DFT results

H interstitial in an amorphous In-W mixed oxide (In:W = 5:1 by moles of metal), q = +1, hydroxyl site: O coordinated by In (2.20 Å), In (2.21 Å), In (2.34 Å), next O 1.63 Å away from H; r²SCAN (remark: a learned potential made the glass; this method's wavenumbers just missed their lab check); harmonic O-H stretching frequency: 2907 cm⁻¹; length of the O–H bond: 1.004 Å; q_Bader(H): 0.59 e
interstitial H in amorphous In-Ga-Mg-O with an In:Ga:Mg atomic ratio of 1:1:1, -1 charge, hydroxyl H on an O linked to Mg at 2.07, 2.08 Å and In at 2.27 Å, next O at 1.8 Å from H; r²SCAN (remark: a learned potential made the glass; this method's wavenumbers just missed their lab check); harmonic O-H stretching frequency: 3375 cm⁻¹; length of the O–H bond: 0.980 Å; q_Bader(H): 0.58 e